Simulation summary

molybdenum (Mo) (Im-3m, No. 229), ordered substitutional alloy with Hf occupying 1/16 of the Mo sites, Mo15Hf (Pm-3m), neutral cell, [100] uniaxial tension with lateral and shear stresses relaxed by r²SCAN -> lateral strain ε_lat parallel to [010] at 1% axial extension -0.3 %, lateral strain ε_lat parallel to [010] at 2.5% axial extension -0.6 %, lateral strain ε_lat parallel to [010] at 5% axial extension -1.3 %, lateral strain ε_lat parallel to [010] at 7.5% axial extension -1.8 %, lateral strain ε_lat parallel to [010] at 10% axial extension -2.5 %, lateral strain ε_lat parallel to [010] at 12.5% axial extension -3.2 %